Computed values

| Compound | Symmetry | Case | Functional | Remark | Result |
|---|---|---|---|---|---|
| clean monoclinic HfO₂(1̄11) substrate after SiI₄ adsorption | - | undissociated, 0.76 molecules/nm² | r2SCAN+rVV10 | at best metastable, as a reacted form is lower in r2SCAN+rVV10 | E_def,surf 0.10 eV; adsorbate contribution to the deformation energy 0.03 eV; interaction energy of the deformed adsorbate and surface -1.23 eV; nonlocal dispersion contribution to the adsorption energy -0.63 eV; ZPE change on adsorption 0.01 eV; highest harmonic vibrational frequency of the adsorbate 417 cm-1 |
| Ta₃N₅ in non-crystalline form | - | one Ar atom, static geometry at the minimum-energy site of one simulation cell, centre 2.82 Å from the closest atom of the guest-free glass, closest contact Ar···N = 2.90 Å | r2SCAN+rVV10 | a learned potential made the glass | ω_harm of the guest (highest mode, fixed host) 160 cm-1; harmonic wavenumber ν̃ of the 2nd highest guest mode in a rigid glass matrix 130 cm-1; 3rd highest harmonic frequency from the guest-only partial Hessian 80 cm-1 |
| gaseous Ru(CO)2(PMe3) | - | name: dicarbonyl(trimethylphosphine)ruthenium | binary-encounter-Bethe (BEB) theory on G0W0 levels//ωB97X-D3(BJ) | not checked against measurements | rate coefficient for ionization by electron impact (Maxwell–Boltzmann distribution, k_BT_e = 2 eV) 2.3e-15 m³/s; rate coefficient for ionization by electron impact (Maxwell–Boltzmann distribution, k_BT_e = 3 eV) 1.1e-14 m³/s; rate coefficient for ionization by electron impact (Maxwell–Boltzmann distribution, k_BT_e = 5 eV) 5.1e-14 m³/s; rate coefficient for ionization by electron impact (Maxwell–Boltzmann distribution, k_BT_e = 10 eV) 2.2e-13 m³/s |
| ZnS (wurtzite), Cd content 16.7% of cation sites | - | σ = 0, single SQS configuration, Zn₄₀Cd₈S₄₈ | r2SCAN+rVV10 | - | mean qB(Zn) 0.97 e; mean qB(Cd) 0.93 e; mean qB(S) -0.97 e |
| α-cristobalite SiO₂(101) surface with 4.9 single silanol groups per nm² | - | band of the symmetric C-H stretch of CH3 bonded to Hf (one mode per cell) at the reacting site after the step O-H* + HfCp2Me2 → O-Hf(C5H5)2Me* + CH4, 1.6 nm² per periodic cell | GGA-PBEsol | the product may have lower forms | average length of the stretching bonds 1.107 angstrom |
| Zn adatom on Al(110) | - | - | transition-state theory on r2SCAN+rVV10 | this method missed its lab check on barriers; the prefactor is assumed, and may be tenfold off | exchange frequency per pathway with a surface atom at 25 °C 55000 s⁻¹; exchange frequency per pathway with a surface atom at 100 °C 2e+06 s⁻¹; exchange frequency per pathway with a surface atom at 250 °C 1.2e+08 s⁻¹; exchange frequency per pathway with a surface atom at 400 °C 1.2e+09 s⁻¹ |
| β-Si₃N₄ | - | aluminum-carbon pair (AlSi–CSi), ground-state configuration in each charge state | HSE | not checked against measurements | relaxation volume in charge state -1 with the Fermi level at the valence band maximum -6.6 Å^3; ΔV_rel (q = -1, EF = EC) -8.8 Å^3; dE_f/dε_∥ ((001) biaxial strain, tension positive, charge state -1, EF = E_VBM) 179 meV/%; minimum ∂E_form/∂ε over orientations, uniaxial tension along [100] with lateral relaxation, charge state -1, Fermi level at Ev 40 meV/%; maximum strain derivative of the defect formation energy over orientations, uniaxial tension along [100], charge state -1, Fermi level at the VBM 69 meV/% |
| substitutional tin on an ruthenium site in a-Ru₇₂B₂₈ | - | avg. over sites | r²SCAN | a learned potential made the glass | Sn Bader charge 0.74 e; Sn Bader volume 14.3 Å^3; atomic magnetic moment of Sn 0 μB; distance from Sn to its nearest neighbor 2.48 angstrom |
| a-GaZnO (Ga:Zn = 2:1) | - | O atom (bonded to 3 Ga at 1.86 to 1.91 Å), pristine, quenched model 7 | HSE06 on r2SCAN geometries | such values missed their lab check; a learned potential made the glass | nuclear quadrupole coupling constant C_Q of ¹⁷O 5.27 MHz |
| reaction Si₂H₆* → SiH₃SiH₂* + H* on Si-terminated CoSi₂(111) precovered with 2.7 (Cp) per nm² | - | slab cell with a surface area of 1.49 nm² | harmonic transition-state theory on optB88-vdW//rev-vdW-DF2 | the same calculation in rev-vdW-DF2 missed its lab check on clean surfaces' barriers; the layer rearranges into a higher form than its reference, and a lower one may exist; the barrier may be far too high, as the path may not begin at the reactant's lowest pose; the search may have missed a lower arrangement of the layer; DFT didn't follow the whole path | base-10 logarithm of the per-site reverse rate constant in s⁻¹ at 300 °C and unit coverages 3.7 |
| wurtzite AlN | - | chromium replacing aluminum (CrAl), charge 0, spin 3/2, about Cs symmetry, nucleus: N with 3 Al at 1.89 Å and 1 Cr at 1.97 Å, 1.97 Å from the atom with the most spin | r2SCAN on HSE06 geometries | in a test radical the isotropic part was over 25% off the all-electron value | isotropic ¹⁴N hfcc -1.78 MHz; ¹⁴N anisotropic hyperfine constant b (A∥ = a + 2b) -0.79 MHz |
| a single V adatom on Ag(111) | - | - | RPBE | the same calculation in r2SCAN+rVV10 missed its lab check on metal adatoms | adsorption energy referenced to the isolated gas-phase atom (negative if bound) -1.901 eV |
| amorphous In-Ga-Zn oxide (In:Ga:Zn = 4:1:1) | - | O atom (bonded to 3 In and 1 Ga; 3.15 Å from the defect) at an O vacancy (charge 0; the missing O was bonded to 4 In; nearest metals In at 1.8 Å, In at 2.1 Å, In at 2.2 Å, In at 2.8 Å and In at 3.5 Å) | LAK on r2SCAN geometries | such values missed their lab check; a learned potential made the glass; includes a lasting rearrangement of the glass | nuclear quadrupole coupling constant C_Q of ¹⁷O -4.01 MHz |
| surface reaction hfac(ads) + NH₃(ads) → Hhfac(ads) + NH₂(ads) on Rh(100) | - | Hhfac: hexafluoroacetylacetone (enol), hfac: hexafluoroacetylacetonate | harmonic transition-state theory on r2SCAN+rVV10//rev-vdW-DF2 | the same calculation in rev-vdW-DF2 missed its lab check on barriers | base-10 logarithm of the per-site reverse rate constant in s⁻¹ at 300 °C and unit coverages 5.4 |
| ML NbOI₂ (NbOI₂ structure) | - | -1% in-plane biaxial strain, coherent polarization reversal, lattice parameters held fixed | HSE06 on r2SCAN+rVV10 geometries | not checked against measurements; not at this method's own saddle | uniform polarization reversal barrier 6.10 meV per 8-atom cell |
| otherwise hydrogen-covered GaN(0001) surface | - | reaction GeH4(g) + NH2* → NH(GeH3)* + H2(g) (exchange with a surface group; the two bonds swap partners) at a surface Ga atom, H coverage of 3/4 monolayer, adjacent Ga-H group, surface supercell of 1.05 nm² | transition-state theory on RPBE//r2SCAN+rVV10 | not checked against measurements; the surface rearranged as it relaxed | log10 of the number of barrier crossings per second per free site from the gas at 1 Torr, 700 °C -1.5; log10 of the number of barrier crossings per second per free site from the gas at 1 Torr, 900 °C -0.8; log10 of the number of barrier crossings per second per free site from the gas at 1 Torr, 1100 °C -0.2; log₁₀ of the first-order rate constant for crossing the barrier from an intermediate, in s⁻¹, at 700 °C 6.6; log₁₀ of the first-order rate constant for crossing the barrier from an intermediate, in s⁻¹, at 900 °C 7.7; log₁₀ of the first-order rate constant for crossing the barrier from an intermediate, in s⁻¹, at 1100 °C 8.4 |
| a 5-atom Nb cluster on bare TiN(111), ending in Ti | - | lowest form found, unreacted with the surface | r2SCAN+rVV10 | this method missed its lab check; the program warned about an electronic state; the slab's magnetism may be an artefact | average adatom–adatom binding energy per atom of the cluster, isolated-adatom reference (positive = attractive) 0.61 eV; binding energy of one atom to the rest of the adsorbed cluster, relative to an isolated adatom (positive if bound) 0.77 eV |
| zircon-type HfSiO₄ | - | silicon-vacancy pair (SiHf–VHf), charge 0, spin 1, about C1 symmetry, nucleus: Hf with 8 O at 1.98 to 2.38 Å, 3.98 Å from the atom with the most spin | r2SCAN on HSE06 geometries | the isotropic part lacks core polarization | isotropic hyperfine coupling constant of ¹⁷⁷Hf -6.25 MHz; dipolar ¹⁷⁷Hf hyperfine coupling constant T (A∥ = a_iso + 2T) -0.26 MHz |
| a-GaZnO (Ga:Zn = 1:2) | - | O atom (bonded to 4 Zn; 3.15 Å from the defect) at interstitial H (charge -1; as a hydroxyl; nearest metals Zn at 2.4 Å, Zn at 2.4 Å, Zn at 2.4 Å, Zn at 2.7 Å and Ga at 2.9 Å) | LAK on r2SCAN geometries | such values missed their lab check; a learned potential made the glass; it may ionize in a larger cell; metals trap two of the electrons, and in HSE06 such forms are almost never as stable as charge +1; includes a lasting rearrangement of the glass | nuclear quadrupole coupling constant C_Q of ¹⁷O -2.87 MHz |
| fluorite CeO₂ | - | iron interstitial (Feᵢ) | DD-RSH-CAM | a lower state may be missing; this method missed its lab check on levels | E_ZPL (electron capture, initial charge +3) 2.61 eV; Franck–Condon relaxation energy on electron trapping by the +3 charge state 1.00 eV; mean phonon energy Eph for capture of an electron by the +3 charge state 60 meV; classical barrier for nonradiative electron capture in the +3 charge state 0.65 eV; free-to-bound emission peak (radiative electron capture, initial q = +3) 1.61 eV; full width at half maximum of the emission band at 300 K for electron capture at charge +3 0.64 eV |
| ZrN | Fm3̄m, #225 | vacancy-mediated migration of iridium, occupying the N lattice site, associated with a missing N atom | r²SCAN | - | Bader charge on Ir in the most stable configuration -1.97 e; Ir magnetic moment in the lowest-energy configuration 0 μB; defect-induced volume change upon relaxation, lowest-energy state 17.3 Å^3; nearest iridium-zirconium separation in the lowest-energy state 2.47 angstrom |
| amorphous In-Ga-Zn-O (In:Ga:Zn = 1:3:6) | - | Ga atom (bonded to 4 O; 3.79 Å from the defect) at interstitial H (charge -1; as H on metal; nearest metals Zn at 1.6 Å, Zn at 1.7 Å, Zn at 2.9 Å, Zn at 3.1 Å and Zn at 3.2 Å) | HSE06 on r2SCAN geometries | such values missed their lab check; a learned potential made the glass; usually not the lowest form at this charge; includes a lasting rearrangement of the glass | quadrupole interaction constant C_Q of the ⁷¹Ga nucleus 18.9 MHz |
| a CuInP2S6-type monolayer of AgBiP2Se6 at the transition state of uniform reversal with its dipole like the polar form's | - | the polar form is taken with its dipole pointing up, in an applied vertical field D/ε0, positive upward, atoms held fixed | LDA | not checked against measurements | energy relative to its polar form at -2 V/nm 61.56 meV per 10-atom cell; energy relative to its polar form at -1 V/nm 65.90 meV per 10-atom cell; energy relative to its polar form at -0.4 V/nm 68.42 meV per 10-atom cell; energy relative to its polar form at 0 V/nm 70.06 meV per 10-atom cell; energy relative to its polar form at 0.4 V/nm 71.68 meV per 10-atom cell; energy relative to its polar form at 1 V/nm 74.05 meV per 10-atom cell |
| a-InZnO (In:Zn = 1:3) | - | O atom (neighbours Zn at 1.96 Å (which has 4 O), Zn at 2.05 Å (4 O), Zn at 2.09 Å (4 O), In at 2.16 Å (6 O)), quenched structure 6, no defects, broadening of 1 eV, energy axis shifted so the ZnO peak matches experiment | r2SCAN with half a core hole | such values missed their lab check; a learned potential made the glass | photon energy at which the O K-edge absorption cross section first reaches 0.25 Mb 531.58 eV; O K-edge XAS centroid (528–548 eV) 538.57 eV; oxygen K-edge absorption peak energy (1st of 3 peaks) 535.0 eV; O K-edge absorption peak energy (2nd of 3 peaks) 538.6 eV; O K-edge absorption peak energy (3rd of 3 peaks) 542.7 eV |
| galena (PbS) | Fm-3m | B on S's site | r2SCAN+rVV10 with HSE06 band edges | this method missed its lab check on levels | E_ZPL (electron capture, initial charge -2) 0.50 eV; Franck–Condon relaxation energy on electron trapping by the -2 charge state 0.18 eV; mean phonon energy Eph for capture of an electron by the -2 charge state 16 meV; lower bound on the HR factor for electron capture at charge -2 10.7; classical barrier for nonradiative electron capture in the -2 charge state 0.15 eV; full width at half maximum of the emission band at 300 K for electron capture at charge -2 0.23 eV |
| gas-phase ligand exchange between Hf(CH₃)₃I and Al(CH₃)₃ to form Hf(CH₃)₄ and Al(CH₃)₂I | - | - | collision-limit rate theory on PW6B95-D3(BJ)//ωB97X-D3(BJ) | not checked against measurements; no saddle was found, and the real rate may be far lower | log10 of an upper limit on the rate constant (cm³ molecule⁻¹ s⁻¹) at 100 °C in the high-pressure limit -15.0; log10 of an upper limit on the rate constant (cm³ molecule⁻¹ s⁻¹) at 200 °C in the high-pressure limit -13.7; log10 of an upper limit on the rate constant (cm³ molecule⁻¹ s⁻¹) at 300 °C in the high-pressure limit -12.9; log10 of an upper limit on the rate constant (cm³ molecule⁻¹ s⁻¹) at 400 °C in the high-pressure limit -12.3 |
| B4 ZnO | - | scandium replacing zinc (ScZn), ground-state configuration in each charge state | HSE | not checked against measurements | ΔE^f (q = +1, EF = Ev, hydrostatic, ΔV/V0 = -1.5%) 80 meV; ΔE^f (q = +1, EF = Ev, hydrostatic, ΔV/V0 = +1.5%) -78 meV; formation energy at -2% (001) biaxial strain relative to the unstrained crystal, charge state +1, Fermi level at the valence band maximum 169 meV; formation energy at +2% (001) biaxial strain relative to the unstrained crystal, charge state +1, Fermi level at the valence band maximum -191 meV; formation energy change ΔE_form at the VBM for defect charge +1 (uniaxial stress ∥ [100], -1% strain) 42 meV; formation energy change ΔE_form at the VBM for defect charge +1 (uniaxial stress ∥ [100], +1% strain) -10 meV |
| monoclinic Ga₂O₃ | - | sulfur-vacancy pair (SO–VGa), ground-state configuration in each charge state | DD-r2SCAN | not checked against measurements | relaxation volume in charge state -3 with the Fermi level at the valence band maximum 7.7 Å^3; ΔV_rel (q = -3, EF = EC) -13.8 Å^3; dE_f/dε_∥ ((001) biaxial strain, tension positive, charge state -3, EF = E_VBM) 31 meV/%; ∂E_form/∂ε for [100] uniaxial loading with free lateral relaxation, tensile strain positive, charge -3, Fermi energy at the VBM -62 meV/% |
| reaction TiCpCl3* → Ti(cyclo[CCHCHCHCH])Cl3* + H* on Al-terminated Al3Ti(110) precovered with 2.9 CH3CH(CH2)CH3 per nm² | - | slab cell with a surface area of 1.4 nm² | r2SCAN+rVV10//rev-vdW-DF2 | the same calculation in rev-vdW-DF2 missed its lab check on clean surfaces' barriers; the layer rearranges into a higher form than its reference, and a lower one may exist; the search may have missed a lower arrangement of the layer | transition-state destabilization relative to the clean surface, both energies referenced to the gas (positive = less stable) 0.15 eV |
| the gas-phase dissociation CoCp(SMe2)⁺ → CoCp⁺ + Me2S | - | - | ωB97M-V//ωB97X-D3(BJ) | not checked against measurements | ΔE of dissociation at 0 K 2.22 eV |
| post-reaction complex for the gas-phase ligand metathesis RuOF₄ + GeH₄ → RuH(O)F₃ + GeH₃F | - | calculated as a singlet | PBE0-D3(BJ)//ωB97X-D3(BJ) (ωB97X-V for some structures) | not checked against measurements | enthalpy relative to the separated reactants at 298 K -117.1 kJ/mol |
| hydroxylated monoclinic ZrO₂(1̄11) surface bearing 4.5 bridging OH per nm² | - | reaction O-H* + Sn(NMe2)4 → O-Sn(NMe2)3* + HNMe2 (first ligand exchange), A_cell = 1.33 nm² | HSE06-D3(BJ)//r2SCAN+rVV10 | - | vacuum-referenced LUMO level of the slab after the step and desorption of any gaseous product -1.46 eV |